Q: What does r2SCAN meta-GGA give for Au2ZnSiS2Se2 (space group C2)?
A: The calculated VBM–CBM gap is 1.02 eV.